First-principles data

GGA-PBEsol predicts that rhombohedral ordered AlAs₀.₅Sb₀.₅ (R3m) has a bulk modulus B0 of 61 GPa.